Calculated properties

Formula	Symmetry	System	Theory	Remark	Result
Sn5S7Se3	Cm	sheet, 1 layer	PBE+D3(BJ)	doubtful	mean electron mass 0.36 electron masses
GeSi4C	P3m1	-	PBEsol	-	density of states within about 0.4 eV of the Fermi level 0.147 states/eV per atom